Computed values

TS of the ligand exchange SiF4(g) + SiH2I2(g) → SiF3I(g) + SiH2FI(g), singlet path by ωB97X-D3(BJ) => magnitude of the imaginary frequency 182 cm-1, total Hirshfeld charge on the first reactant's atoms -0.20 e
TS(AlH(CH3)2 + O → AlH(CH2)(CH3) + OH, gas-phase abstraction), triplet path by ωB97X-D3(BJ) => magnitude of the imaginary frequency 1565 cm-1, Al-O distance (additional bond between the two reactants) 1.77 Å, Al-O Mayer bond order (additional bond between the two reactants) 0.97, C-O distance (additional bond between the two reactants) 2.38 Å, C-O Mayer bond order (additional bond between the two reactants) 0.13, total Hirshfeld charge on the first reactant's atoms 0.34 e
transition state for the gas-phase abstraction reaction In(CH3)3 + NH2 → In(CH2)(CH3)2 + NH3, doublet path by ωB97X-D3(BJ) => magnitude of the imaginary frequency 1610 cm-1, In-N distance (additional bond between the two reactants) 2.21 Å, In-N Mayer bond order (additional bond between the two reactants) 0.56, total Hirshfeld charge on the first reactant's atoms 0.14 e, net spin population on the first reactant's atoms 0.93
transition state for conversion of SiH2Cl2 and CH3C(O)OH into SiH2ClOC(CH3)(O) and HCl by homogeneous vapor-phase protonolysis, singlet path by ωB97X-D3(BJ) => magnitude of the imaginary frequency 135 cm-1, total Hirshfeld charge on the first reactant's atoms -0.27 e
transition state for conversion of ReF6 and HCl into ReClF5 and HF by homogeneous vapor-phase protonolysis, doublet path by ωB97X-D3(BJ) => magnitude of the imaginary frequency 614 cm-1, total Hirshfeld charge on the first reactant's atoms -0.12 e, net spin population on the first reactant's atoms 1.00
the transition state of the gas-phase oxidative addition Pt(CH3)2(cod) + N2H4 → Pt(CH3)2(NH2)2(cod), singlet path; cod: 1,5-cyclooctadiene by ωB97X-D3(BJ) (remark: spin-contaminated) => magnitude of the imaginary frequency 862 cm-1, total Hirshfeld charge on the first reactant's atoms 0.02 e, magnitude of the net spin population on the first reactant's atoms 0.39
TS of the ligand exchange MoH(O)2Br(g) + AlH3(g) → MoH2(O)2(g) + AlH2Br(g), singlet path, step 2 of 2 by ωB97X-D3(BJ) => magnitude of the imaginary frequency 21 cm-1, O-Al distance (additional bond between the two reactants) 1.73 Å, O-Al Mayer bond order (additional bond between the two reactants) 0.95, total Hirshfeld charge on the first reactant's atoms -0.26 e
transition state of the gas-phase ligand exchange TiCpCl3 + AlH3 → TiHCl3 + AlH2Cp, singlet path, step 1 of 2 by ωB97X-D3(BJ) => magnitude of the imaginary frequency 190 cm-1, total Hirshfeld charge on the first reactant's atoms 0.05 e
transition state of the gas-phase protolysis Ru(EtCp)(dmpd) + HCOOH → Ru(HCOO)(dmpd) + EtCpH, singlet path; EtCpH: 1-ethylcyclopentadiene, dmpd: 2,4-dimethylpentadienyl by ωB97X-D3(BJ) => magnitude of the imaginary frequency 220 cm-1, total Hirshfeld charge on the first reactant's atoms 0.54 e
transition state for conversion of WF6 and HBr into WBrF5 and HF by homogeneous vapor-phase protonolysis, singlet path by ωB97X-D3(BJ) => magnitude of the imaginary frequency 611 cm-1, total Hirshfeld charge on the first reactant's atoms -0.07 e
gas-phase insertion TS for VCl4 + SiF2 → V(SiClF2)Cl3, doublet path by ωB97X-D3(BJ) => magnitude of the imaginary frequency 47 cm-1, total Hirshfeld charge on the first reactant's atoms 0.09 e, net spin population on the first reactant's atoms 1.00
TS of the ligand exchange CoCl2(g) + SiH(CH3)3(g) → CoHCl(g) + SiCl(CH3)3(g), quartet path by ωB97X-D3(BJ) => magnitude of the imaginary frequency 160 cm-1, Co-Si distance (additional bond between the two reactants) 2.96 Å, Co-Si Mayer bond order (additional bond between the two reactants) 0.19, total Hirshfeld charge on the first reactant's atoms -0.08 e, net spin population on the first reactant's atoms 2.88